Relaxed structures from a DFT study of interstitial H near the interface of Al2O3 on 4H-SiC(0001)

They can include metastable forms and reference structures, such as a clean host or a free molecule. Learned potentials proposed many of the starting structures, and made any amorphous part.

A periodic cell (Al100C150H9O162Si150, net moment 1 μB), relaxed in HSE06:
571
Lattice="10.6706 11.0892 0 -11.5242 11.0892 0 0.2194 0.2714 24.2736" pbc="T T T"
C 5.56 9.608 0.127
C 2.567 10.462 0.143
C -3.362 11.874 0.128
C 7.728 11.868 0.115
C -0.799 3.055 0.25
C -3.802 3.732 0.221
C -4.624 6.645 0.237
C 0.431 8.177 0.2
C -5.52 9.615 0.194
C -1.211 14.161 0.22
C -4.225 14.82 0.216
C -7.258 15.506 0.2
C 3.839 15.524 0.187
C -5.07 17.731 0.198
C -0.006 19.286 0.206
C -2.864 19.99 0.249
C 0.039 0.077 0.294
C -7.68 7.51 0.284
C -2.422 8.897 0.254
C -8.522 10.47 0.28
C -0.384 11.171 0.285
C -6.364 12.589 0.326
C 4.732 12.597 0.3
C 2.2 2.322 0.378
C 1.265 5.195 0.394
C -1.653 5.956 0.438
C 1.769 13.421 0.364
C 0.849 16.316 0.366
C -2.08 17.056 0.424
C 3.428 7.412 0.544
Si -2.518 2.495 0.801
Si 4.751 6.138 0.814
Si -6.372 6.185 0.777
Si -4.212 8.388 0.799
Si 6.867 8.394 0.758
Si 3.901 9.192 0.825
Si 0.869 9.885 0.838
Si -5.051 11.34 0.815
Si 6.035 11.329 0.781
Si -2.929 13.599 0.794
Si 5.162 14.345 0.844
Si 0.444 1.821 0.896
Si -3.383 5.431 0.914
Si 1.667 6.969 0.887
Si -7.188 9.201 0.912
Si -10.238 9.886 0.885
Si -2.109 10.668 0.855
Si 8.98 10.667 0.853
Si 3.044 12.136 0.932
Si 0.018 12.92 0.885
Si -5.926 14.337 0.853
Si -3.811 16.528 0.892
Si 1.262 18.095 0.868
Si 2.622 4.029 1.023
Si -1.196 7.678 0.989
Si -8.048 12.148 0.994
Si 2.192 15.135 1.007
Si -1.628 18.778 0.984
Si -0.418 4.711 1.075
Si -0.833 15.819 1.051
C -2.515 2.504 2.731
C -6.372 6.216 2.712
C 4.744 6.192 2.744
C -4.198 8.427 2.718
C 6.891 8.427 2.692
C 3.871 9.193 2.736
C 0.911 9.912 2.744
C -5.063 11.373 2.732
C 6.026 11.369 2.709
C -2.933 13.599 2.726
C 5.162 14.344 2.748
C 0.481 1.791 2.788
C -3.378 5.457 2.797
C 1.727 6.944 2.795
C -1.225 7.691 2.843
C -7.216 9.195 2.785
C -10.193 9.914 2.778
C -2.083 10.656 2.753
C 9.01 10.657 2.753
C -8.061 12.136 2.837
C 3.03 12.127 2.79
C 0.054 12.883 2.777
C -5.928 14.342 2.759
C 2.179 15.104 2.849
C -3.803 16.549 2.783
C 1.313 18.047 2.775
C -1.655 18.785 2.84
C 2.608 4.009 2.864
C -0.396 4.723 2.901
C -0.815 15.82 2.882
Si 5.174 7.938 3.342
Si -1.241 1.289 3.396
Si -2.118 4.216 3.441
Si -5.093 4.982 3.39
Si 3.04 5.742 3.428
Si -2.947 7.191 3.41
Si -5.92 7.938 3.362
Si -8.92 8.681 3.412
Si 2.177 8.679 3.395
Si -0.802 9.43 3.405
Si -3.788 10.15 3.379
Si 7.302 10.148 3.364
Si -6.761 10.899 3.419
Si 4.329 10.895 3.388
Si -9.778 11.634 3.423
Si 1.321 11.632 3.4
Si -1.663 12.381 3.392
Si -4.638 13.103 3.369
Si 6.449 13.098 3.36
Si -7.618 13.864 3.445
Si 3.472 13.859 3.419
Si -2.536 15.314 3.428
Si -5.503 16.063 3.406
Si 2.61 16.839 3.417
Si -3.379 18.284 3.396
Si -1.236 20.519 3.414
Si 0.899 3.496 3.472
Si 0.041 6.46 3.475
Si 0.473 14.59 3.459
Si -0.377 17.558 3.458
C -1.235 1.291 5.296
C 0.905 3.499 5.344
C -2.1 4.233 5.325
C 3.038 5.732 5.316
C 0.048 6.461 5.346
C -2.944 7.201 5.301
C -5.924 7.94 5.272
C 5.168 7.943 5.259
C 2.183 8.678 5.293
C -0.8 9.43 5.296
C -3.791 10.152 5.279
C 7.302 10.152 5.269
C -6.775 10.898 5.305
C 4.318 10.895 5.282
C -9.77 11.635 5.311
C 1.328 11.633 5.293
C -1.659 12.381 5.292
C -4.646 13.108 5.277
C 6.446 13.106 5.27
C -7.626 13.857 5.325
C 3.467 13.852 5.306
C 0.479 14.589 5.333
C -2.523 15.326 5.315
C -5.505 16.072 5.298
C 5.585 16.075 5.288
C 2.612 16.823 5.308
C -0.376 17.553 5.333
C -3.375 18.291 5.292
C 1.756 19.767 5.305
C -1.232 20.52 5.303
Si 0.473 1.772 5.94
Si 2.615 4.003 5.943
Si -3.377 5.477 5.925
Si 4.748 6.224 5.922
Si 1.759 6.958 5.945
Si -1.237 7.704 5.929
Si -4.223 8.433 5.919
Si 6.87 8.434 5.91
Si -7.203 9.171 5.923
Si 3.892 9.171 5.913
Si 0.907 9.909 5.924
Si -2.088 10.656 5.915
Si 9.004 10.655 5.915
Si -5.067 11.384 5.915
Si 6.024 11.381 5.905
Si -8.059 12.128 5.929
Si 3.037 12.125 5.915
Si 0.05 12.863 5.93
Si -2.948 13.603 5.925
Si 8.144 13.598 5.927
Si -5.914 14.348 5.925
Si 5.178 14.347 5.914
Si 2.189 15.091 5.931
Si -0.81 15.823 5.941
Si -3.798 16.568 5.924
Si 4.319 17.311 5.924
Si 1.332 18.045 5.943
Si -1.666 18.792 5.922
Si 0.477 20.998 5.931
Si -0.386 4.731 5.95
C 0.48 1.773 7.822
C 2.616 4.001 7.826
C -0.381 4.734 7.83
C -3.363 5.487 7.806
C 4.749 6.225 7.812
C 1.76 6.951 7.829
C -1.233 7.708 7.806
C -4.225 8.436 7.808
C 6.868 8.435 7.801
C -7.208 9.174 7.817
C 3.887 9.174 7.811
C 0.911 9.903 7.811
C -2.089 10.658 7.801
C 9.003 10.658 7.801
C -5.077 11.383 7.801
C 6.016 11.38 7.795
C -8.06 12.131 7.811
C 3.039 12.13 7.802
C 0.056 12.862 7.814
C -2.951 13.605 7.814
C 8.142 13.603 7.815
C -5.911 14.356 7.81
C 5.185 14.355 7.803
C 2.191 15.089 7.817
C -0.806 15.822 7.822
C -3.787 16.575 7.804
C 4.322 17.313 7.813
C 1.333 18.037 7.826
C -1.662 18.795 7.8
C 0.482 20.991 7.814
Si -0.816 2.999 8.437
Si -1.659 5.988 8.444
Si -2.52 8.933 8.44
Si 8.574 8.931 8.433
Si -0.372 11.131 8.43
Si -3.382 11.877 8.439
Si 7.709 11.875 8.439
Si -6.346 12.627 8.425
Si 4.75 12.626 8.422
Si -9.332 13.364 8.448
Si 1.768 13.363 8.441
Si -1.239 14.089 8.433
Si -7.195 15.585 8.438
Si 3.902 15.584 8.435
Si -2.084 17.075 8.44
Si 0.046 19.265 8.446
Si -0.803 22.218 8.432
Si 1.33 5.225 8.46
Si -4.637 6.71 8.456
Si 3.466 7.452 8.454
Si 0.475 8.179 8.451
Si -5.501 9.661 8.46
Si 5.593 9.659 8.457
Si -8.487 10.412 8.451
Si 2.612 10.413 8.45
Si -4.208 14.866 8.454
Si 6.886 14.866 8.452
Si 0.904 16.311 8.455
Si -5.064 17.798 8.451
Si 3.038 18.539 8.453
C -0.828 2.987 10.315
C -1.638 6.008 10.315
C -4.63 6.708 10.341
C 0.487 8.168 10.347
C -2.522 8.943 10.319
C 8.57 8.94 10.31
C -0.366 11.119 10.312
C -3.404 11.872 10.337
C 7.685 11.872 10.338
C -6.346 12.643 10.295
C 4.752 12.642 10.297
C -1.252 14.076 10.313
C -7.194 15.58 10.331
C 3.906 15.579 10.328
C -2.066 17.093 10.309
C -5.057 17.794 10.335
C 3.029 18.535 10.349
C 0.057 19.252 10.338
C -0.798 22.206 10.314
C 1.33 5.21 10.366
C 3.457 7.449 10.354
C -5.511 9.655 10.366
C 5.58 9.652 10.367
C -8.488 10.427 10.356
C 2.611 10.43 10.361
C -9.326 13.372 10.357
C 1.774 13.372 10.351
C -4.198 14.89 10.367
C 6.9 14.894 10.366
C 0.903 16.294 10.36
Si 0.473 1.762 10.896
Si 2.628 4.007 10.944
Si -0.409 4.729 10.936
Si 4.766 6.222 10.939
Si -2.093 10.661 10.907
Si 8.996 10.658 10.903
Si 0.051 12.853 10.895
Si -2.968 13.595 10.897
Si 8.126 13.596 10.897
Si -5.897 14.359 10.913
Si 5.204 14.359 10.911
Si 2.203 15.094 10.939
Si -0.836 15.817 10.936
Si 4.338 17.311 10.938
Si 0.479 20.97 10.946
Si -3.307 5.55 11.035
Si 1.756 6.925 10.968
Si -1.236 7.729 10.961
Si -4.219 8.425 10.999
Si 6.874 8.422 10.993
Si -7.221 9.168 10.955
Si 3.872 9.171 10.968
Si 0.908 9.887 10.953
Si -5.121 11.384 10.977
Si 5.97 11.378 10.986
Si -8.034 12.159 10.957
Si 3.064 12.163 10.962
Si -3.735 16.636 11.029
Si 1.326 18.009 10.96
Si -1.667 18.815 10.951
H 0.496 1.713 12.371
H 4.738 6.196 12.43
H 0.081 12.803 12.37
H 4.306 17.283 12.429
O -0.517 4.67 12.518
O -1.994 10.748 12.543
O 9.077 10.743 12.536
O -0.95 15.757 12.518
O 2.788 4.03 12.624
O 1.85 6.886 12.632
O -1.334 7.912 12.616
O -4.169 8.296 12.598
O 6.912 8.288 12.591
O -7.347 9.262 12.608
O 3.721 9.273 12.631
O 0.891 9.694 12.601
O -5.35 11.433 12.606
O 5.73 11.406 12.613
O -7.887 12.257 12.634
O 3.207 12.267 12.642
O -3.087 13.535 12.558
O 8.01 13.547 12.559
O -5.903 14.293 12.585
O 5.209 14.293 12.584
O 2.365 15.111 12.619
O 1.413 17.961 12.623
O -1.774 18.993 12.602
O 0.461 20.768 12.59
O -3.089 5.724 12.662
O -3.522 16.808 12.655
Al -6.856 10.839 13.468
Al 4.227 10.863 13.501
Al -7.489 14.02 13.546
Al 3.633 14.031 13.543
Al -3.405 18.522 13.547
Al -2.966 7.44 13.559
Al -1.727 4.114 13.66
Al 2.053 8.509 13.67
Al -0.915 9.46 13.681
Al 9.147 12.142 13.74
Al -4.612 13.466 13.748
Al -2.155 15.192 13.662
Al 1.587 19.582 13.665
Al -1.349 20.525 13.68
Al -1.956 12.138 13.762
Al 6.496 13.487 13.767
Al 2.554 5.438 13.93
Al 2.134 16.523 13.915
O -0.763 2.626 14.129
O -1.185 13.708 14.124
O 10.487 11.122 14.397
O -0.635 11.123 14.458
O -3.339 3.8 14.595
O -2.362 8.912 14.623
O -8.38 10.154 14.594
O -3.567 12.128 14.603
O 7.54 12.139 14.593
O -6.376 13.072 14.63
O 4.727 13.076 14.638
O -3.775 14.872 14.578
O -2.81 19.99 14.605
O 3.935 4.413 14.723
O 2.856 7.1 14.743
O 2.752 10.164 14.668
O 3.532 15.521 14.697
O 2.456 18.188 14.712
O 0.528 8.856 14.798
O 0.054 19.851 14.768
Al 1.076 11.005 14.932
Al -10.004 11.06 14.875
O 1.577 12.719 14.939
O -9.499 12.772 14.89
O 0.855 15.631 14.948
O 1.27 4.564 14.95
O -1.314 5.24 15.044
Al 0.707 2.81 15.059
O -5.959 10.508 15.148
Al 0.283 13.877 15.06
O -1.746 16.303 15.061
O 5.113 10.585 15.229
O -3.884 17.912 15.229
O -3.445 6.846 15.251
Al -3.113 5.166 15.735
Al -3.57 16.234 15.718
Al -4.415 11.211 15.792
Al 6.717 11.231 15.803
Al 0.153 5.51 15.973
Al -0.268 16.578 15.963
Al -7.283 9.642 16.068
Al -2.917 8.417 16.23
Al 3.825 9.632 16.151
Al 4.341 12.426 16.244
Al -6.789 12.474 16.226
Al -3.363 19.478 16.213
Al -7.083 15.481 16.41
Al 4.031 15.493 16.385
Al 2.846 7.176 16.507
Al 2.436 18.268 16.467
O -0.144 2.384 16.63
O 0.962 6.93 16.63
Al 0.407 8.669 16.617
O -10.519 10.669 16.613
O -0.59 13.494 16.631
O 0.572 17.974 16.626
Al -0.049 19.704 16.593
O 0.615 10.663 16.705
O -5.305 15.463 16.745
O -6.554 8.036 16.816
O 4.538 8.001 16.774
O -8.785 8.89 16.841
O 5.812 15.488 16.765
O -3.714 10.044 16.902
O 7.429 10.041 16.863
O -5.139 12.486 16.896
O 5.994 12.512 16.901
O 2.335 8.901 16.97
O -7.646 11.147 17.028
O 3.601 13.87 17.046
O -7.489 13.863 17.129
O -1.807 19.537 17.149
O -1.359 8.508 17.187
O 3.548 11.091 17.234
O 2.841 16.643 17.242
O -2.161 5.129 17.325
O 3.241 5.526 17.267
O -2.672 16.16 17.323
Al 0.22 0.935 17.556
O 0.377 4.683 17.594
Al -0.18 12.066 17.56
O -0.099 15.809 17.62
Al -1.045 3.578 17.746
O -3.771 7.495 17.724
Al -4.688 14.05 17.699
Al 6.426 14.066 17.72
Al -1.513 14.68 17.736
O -4.254 18.566 17.702
Al -9.193 10.434 17.858
Al 1.907 10.452 18.062
O -3.006 13.711 18.065
O 8.113 13.759 18.085
Al -5.45 7.803 18.192
Al 5.589 7.808 18.204
Al 1.903 5.055 18.398
Al -2.388 6.556 18.36
O -9.7 12.169 18.386
O 1.407 12.274 18.374
Al 1.433 16.324 18.374
Al -2.928 17.572 18.367
O 9.643 11.229 18.533
Al 2.834 13.307 18.519
O -1.388 11.233 18.58
Al -8.244 13.153 18.561
O 0.158 20.159 18.628
O 0.645 9.091 18.698
Al -3.968 10.321 18.695
Al 7.185 10.308 18.655
O 5.55 9.564 18.752
O -5.541 9.491 18.896
Al -1.175 9.172 19.005
Al -1.62 20.12 18.986
O -0.46 2.621 19.23
O 2.385 3.497 19.217
O -0.926 13.745 19.23
O 1.932 14.72 19.17
O -8.387 9.993 19.337
Al 4.392 10.731 19.428
O 4.239 12.521 19.367
Al -2.387 12.568 19.393
Al 8.718 12.555 19.389
O -5.376 14.566 19.36
O 5.797 14.628 19.387
O -1.705 18.297 19.409
O -5.717 6.5 19.513
O 5.341 6.463 19.48
O -1.217 7.309 19.457
O -4.138 11.905 19.538
O 6.987 11.89 19.503
O -6.924 12.273 19.499
O -2.877 9.345 19.64
O 8.197 9.268 19.612
O 1.566 6.221 19.715
O 2.666 10.447 19.703
Al -6.783 10.463 19.692
O 1.275 17.563 19.67
O -2.921 5.585 19.757
Al 1.58 8.026 19.796
O -3.428 16.618 19.779
Al 1.363 19.524 19.845
Al -4.576 5.186 19.947
O 3.35 8.12 19.942
Al -5.092 16.234 19.959
Al 1.011 2.781 20.126
Al 0.567 13.981 20.071
Al -5.647 13.183 20.474
Al 5.441 13.255 20.5
O -7.713 8.152 20.628
Al -1.671 6.3 20.938
Al -2.094 17.366 20.923
Al 4.332 7.117 20.963
O -0.839 9.745 20.995
O 1.027 12.538 21.047
O -1.329 20.768 20.971
Al -6.662 6.912 21.058
O -10.003 12.417 21.056
O 4.643 10.499 21.199
O 9.181 12.243 21.204
O -1.948 12.283 21.206
O 0.249 15.304 21.177
O 0.688 4.078 21.259
O 1.413 8.772 21.431
Al -2.553 9.209 21.437
Al 8.485 9.173 21.424
Al 2.96 9.67 21.368
Al 1.074 16.926 21.417
Al 1.472 5.714 21.495
O -6.583 10.334 21.454
Al 10.708 11.333 21.511
Al -0.411 11.433 21.507
O 0.942 20.195 21.53
O 5.848 7.894 21.645
O -7.134 13.704 21.6
O 3.955 13.715 21.606
O 2.989 16.599 21.608
O 3.388 5.618 21.653
O -2.809 7.419 21.726
O -0.493 17.94 21.724
O -4.627 5.174 21.78
O -0.102 6.768 21.767
O -4.356 13.428 21.8
O 6.752 13.433 21.796
O -5.09 16.215 21.793
O -3.194 18.468 21.762
O -5.364 7.882 21.867
O -1.863 4.671 22.018
O 7.241 10.336 21.976
O -3.826 10.358 21.987
O -2.276 15.768 22.01
Al -8.074 9.344 22.062
Al -8.553 12.552 22.149
Al 2.511 12.609 22.099
O 3.759 8.457 22.418
Al 5.625 9.578 22.382
Al -3.299 12.041 22.387
Al 7.796 12.001 22.362
Al -3.451 3.955 22.53
Al 0.019 8.48 22.522
Al -5.347 9.595 22.503
Al -3.874 15.049 22.52
Al -4.661 17.878 22.522
Al -0.449 19.62 22.52
Al 3.94 4.137 22.617
Al -4.203 6.798 22.584
Al 3.481 15.2 22.635
Al -0.679 15.307 22.732
Al -0.294 4.158 22.762
O 2.735 11.008 22.892
O -1.716 9.142 23.135
O -8.335 10.978 23.056
O -0.045 11.463 23.148
O -2.164 20.259 23.134
O 2.615 2.834 23.204
O -7.56 8.073 23.151
H 3.37 8.107 23.248
O -11.131 11.463 23.157
O 2.147 13.951 23.188
O 0.797 16.36 23.225
O 1.201 5.216 23.265
H -6.173 12.863 23.506
H 4.936 12.869 23.48
H -1.376 6.261 23.624
H -1.81 17.377 23.61
